First-principles data

ilmenite-type LiAsO3; G0W0 from r2SCAN; minimum direct gap from r²SCAN-based G₀W₀ 7.13 eV; Eg,dir − Eg (G0W0 on r2SCAN) 0.24 eV